With PBE, we obtain for WReB (space group P-62m, no. 189) (non-spin-polarized) a density of 17.33 g/cm³, a cohesive energy of 7.66 eV/atom and a states at Fermi level of 0.39 per eV per atom.